{"formula": "SrAl2C2", "sg": "#164", "xc": "DFT-r2SCAN", "bulk modulus B0 [GPa]": 122}
{"formula": "La3SiTe2", "sg": "#15", "xc": "r2SCAN+rVV10", "bulk modulus B0 [GPa]": 59}
{"formula": "Y2ZnSe4", "sg": "#186", "xc": "r2SCAN+rVV10", "bulk modulus B0 [GPa]": 62}
{"formula": "CaPtIn4", "sg": "#63", "xc": "DFT-r2SCAN", "bulk modulus B0 [GPa]": 67}
{"formula": "Ca4Cr3VO16", "sg": "#21", "xc": "r2SCAN+U", "bulk modulus B0 [GPa]": 79}
{"formula": "ordered CuHg0.5Zn1.5AlTe4", "sg": "#5", "xc": "DFT-r2SCAN", "bulk modulus B0 [GPa]": 51}
{"formula": "Hf2TiO6", "sg": "#14", "xc": "r2SCAN+U", "bulk modulus B0 [GPa]": 168}
{"formula": "CoRh4Pd2", "sg": "#166", "xc": "DFT-PBEsol", "bulk modulus B0 [GPa]": 254}
{"formula": "GeSi", "sg": "P3112", "xc": "DFT-r2SCAN", "bulk modulus B0 [GPa]": 76}
{"formula": "Ca5Cu6PbP6", "sg": "#162", "xc": "DFT-r2SCAN", "bulk modulus B0 [GPa]": 80}
{"formula": "MgRhIn2", "sg": "Cmcm", "xc": "DFT-r2SCAN", "bulk modulus B0 [GPa]": 83}
{"formula": "WZnAl2", "sg": "I4/mmm", "xc": "r2SCAN+rVV10", "bulk modulus B0 [GPa]": 168}